DFT results

| Formula | System | Method | Remark | Association energy for S_O⁰ + Nᵢ⁺¹ → (S_O–Nᵢ)⁺¹ (energy released on pairing) [eV] |
|---|---|---|---|---|
| baddeleyite-type HfO₂ | Nᵢ-S_O associate | DFT (r2SCAN) | S_O–N_i(+1) can rearrange into a lower defect; S_O–N_i can rearrange into a lower defect; N_i can rearrange into a lower defect; a level of S_O–N_i may be missing | 1.23 |